Simulation summary

Within r²SCAN ΔSCF on r²SCAN+rVV10 geometries, an N atom (in C6H17N2OZr; bonded to 2 C and Zr; one of 2 alike) of the adsorbed product of the step O-Zr(NEtMe)3* + H2O → O-Zr(NEtMe)2(OH)* + HNEtMe (earlier: Zr(NEtMe)4 binds at O-H and loses NEtMe as HNEtMe) on α-cristobalite SiO2(101) surface with 4.9 single silanol groups per nm² (adsorbed at a surface density of 0.61 × 10¹⁴ per cm²) (remark: not checked against measurements; the product may have lower forms) is found to have a ΔEB(N 1s) relative to N bound to 2 C and Zr in TEMAZr vapor of 0.08 eV, an initial-state part of the N 1s shift (relative to N bonded to 2 C and Zr in gaseous Zr(NEtMe)4) of 0.50 eV and a final-state (screening) part of the N 1s shift (relative to N bonded to 2 C and Zr in gaseous Zr(NEtMe)4) of -0.42 eV.